First-principles data

At the LAK on r2SCAN geometries level, an O atom (bonded to 2 Ga and 1 Zn at 1.83 to 1.93 Å) in low-density non-crystalline InGaZnO₄ (mass density 5.24 g/cm³) (quenched sample no. 3, free of defects) (remark: such values missed their lab check; a learned potential made the glass) shows a C_Q (e²qQ/h) of ¹⁷O of 3.81 MHz.
At the r2SCAN+rVV10 with spin–orbit coupling level, Sb adsorbed on free-standing monolayer 1T-HfSe₂ (remark: depends on the cell's size; such values missed their lab check) shows an E(0/-) - E_VBM of 0.93 eV, an E_CBM - E(0/-) of -0.14 eV and a CTL (0/-1) w.r.t. vacuum of -4.79 eV.
At the HSE06 on r2SCAN geometries level, a Ga atom (bonded to 4 O; 3.84 Å from the defect) at an O vacancy holding one H (charge +1; as H on metal; the missing O was bonded to 4 In; nearest metals In at 2.1 Å, In at 2.2 Å, In at 2.3 Å, In at 3.0 Å and Ga at 3.3 Å) in amorphous In-Ga-O with In:Ga = 3:1 (remark: such values missed their lab check; a learned potential made the glass; the sign means little, as η is near 1) shows a NQCC C_Q for Ga-71 of 18.9 MHz.
At the HISS level, hydrogen interstitial defect in amorphous In-Ga-Zn oxide of metal composition In:Ga:Zn = 3:1:1 (sample #8, 168 atoms) (remark: a learned potential made the glass; the activation energy is too high, to judge by measurements; the highest saddle's energy is only estimated) shows an Em (long-range, from the deepest site), q = +1 of 1.69 eV.
According to r²SCAN, Ni incorporated on the B sublattice (Ni_B) in zinc-blende BAs (charge state -1, 2 unpaired electrons) has an off-center displacement of Ni of 0.10 Å.
At the r2SCAN with spin–orbit coupling + Boltzmann transport with a constant relaxation time level, SrIr₂B₂ [Fddd] (structure optimized with r2SCAN, axes chosen so that c > b > a) (remark: the same calculation in r2SCAN missed its lab check on Hall coefficients for a constant mean free path; the mean Hall coefficient's sign depends on the scattering that is assumed; so anisotropic that a polycrystal's value can lie far from the mean) shows an ordinary low-field Hall coefficient RH for B ∥ a at 295 K (negative for electrons) of 17.2 ×10⁻¹⁰ m³/C, an ordinary Hall coefficient for B ∥ b and ωcτ ≪ 1 at 295 K (RH < 0 for electrons) of 0.716 ×10⁻¹⁰ m³/C, a 295 K low-field ordinary Hall coefficient (B along c, electrons negative, holes positive) of -15.9 ×10⁻¹⁰ m³/C and an orientation-averaged normal Hall coefficient at 295 K (low field, negative for n-type conduction) of 0.684 ×10⁻¹⁰ m³/C.
According to RPBE on r2SCAN geometries, Mn at an interstitial site (Mnᵢ) in NiSi [Pnma] (remark: not checked against measurements; it pushes an atom of Ni off its site) has a Mn defect formation energy (reference: elemental bulk Mn) of 1.03 eV.
At the PBEsol on rescaled r2SCAN geometries level, a substrate-free layer, 3.02 nm thick, parallel to the (0001) plane of Os [P6₃/mmc] (14-layer slab) (remark: this method missed its lab check on elements' work functions) shows a WF of 5.44 eV.